Calculated properties

| Compound | Case | Theory | Remark | Result |
|---|---|---|---|---|
| CHCNC(a) → CHC(a) + CN(a) on the ruthenium (10-15) surface | - | r²SCAN+rVV10//rev-vdW-DF2 | not checked against measurements | reaction energy relative to isolated adsorbed species, without coadsorbate interactions -1.85 eV |
| amorphous SiO2 surface with a coverage of 4.1 OH/nm² | etch step (*O)3SiF + HF(g) + iPrOH(g) → (*O)2SiF2 + *OH + CH3(CH(CH3)(OH))(g) (HF breaking the Si-O back bond, with iPrOH as the proton's relay), reacting Si: initial d(Si-F) = 1.58 Å, d(Si-O) = 1.60, 1.61, 1.63 Å, 1.61 Å bond broken, 1.45 nm² supercell | r²SCAN+rVV10 | one patch of a glass that a learned potential made; one site of one small amorphous model; the reference surface relaxed to a lower form; the surface is metastable, as it has a lower form | calculated initial thin-slab band gap including surface states 6.22 eV; calculated HOMO–LUMO gap of the thin slab after the step (including surface states, any gaseous product removed) 6.18 eV |
| amorphous InGaZnO4 | In atom (bonded to 5 O; 3.41 Å from the defect) at interstitial H (charge +1; as a hydroxyl; nearest metals In at 2.6 Å, In at 2.6 Å, In at 2.8 Å, Ga at 3.3 Å and In at 3.3 Å) | r²SCAN | such values missed their lab check, which had only other elements; a learned potential made the glass | ¹¹⁵In nuclear quadrupole coupling constant (C_Q) -131 MHz; asymmetry η_Q of the quadrupole coupling tensor 0.13 |
| a free-standing (100) film of 3 cation layers cut from monoclinic (P21/c) HfO2 | bare | one-shot HSE06 on r²SCAN+rVV10 orbitals and geometries | not checked against measurements; it may have no barrier to the lower form; only metastable; the k-mesh can miss a band edge | higher of the two faces' vacuum levels minus the valence band edge energy 7.58 eV; IP (surface with the lower vacuum level) 6.44 eV; electron affinity referenced to the higher of the slab's two vacuum levels 3.40 eV; E_EA on the low-vacuum-level side of the slab 2.26 eV; calculated electronic band gap (counting any surface states) 4.18 eV |